First-principles data

triclinic Al₅Ga₆InO₁₈ (space group #1) by HSE -> median energy of optical transitions 12.60 eV
rhombohedral CaSn₂ (space group #166), (112̄0) surface, t_film = 8.8 Å by SevenNet-0 (machine-learned potential) -> surface energy per unit area 0.50 J/m²
rhombohedral Cl₆K₂RbTi (space group #148) by HSE -> calculated band gap 2.83 eV
monoclinic Hf₃N₈Nb₂Zr₃ (space group #12), neutral missing Nb atom, 48-atom cell, chemical potentials of the pure elements by r²SCAN -> E_f 0.47 eV
Pd5ZnSe (space group P4/mmm), Cl substituting for Se, 1 in 4 by r²SCAN -> cell parameter a 3.950 Å, unit-cell parameter c 7.046 Å, mean dopant-site bond length (CN = 8) 2.592 Å, lattice volume change on a per-atom basis 0.453 %
orthorhombic Au₅Cr₃ (space group #65) by PET-OMat-S (machine-learned potential) (remark: not the ground state) -> θD from elastic constants 211.4 K
trigonal Pt₅Se₆Te₄ (space group #164), substitutional P on the Te site (site 2 of 2), sublattice concentration 1/12 by BEEF-vdW -> N(E) within ~0.4 eV of EF 0.353 states/eV per atom
monoclinic PdS₄Sn (space group #10), 2D sheet, 2L by r²SCAN -> electron affinity χ 5.51 eV
monoclinic Ag₂CuNi₅Ru₄ (space group #8) by PET-OMat-S (machine-learned potential) -> ΔHf 0.40 eV atom⁻¹
orthorhombic Cd₃MgSe₂Te₂ (space group #35) by SCAN -> electron band mass 0.12 mₑ
tetragonal LaNiPdSb₂ (space group #129), (100) surface, t_film = 4.6 Å by HSE (remark: doubtful) -> electron work function 4.23 eV
tetragonal AgSc₄Zn (space group #123) by GGA-PBEsol (remark: without LO-TO splitting) -> highest optical phonon frequency at Γ 193 cm^-1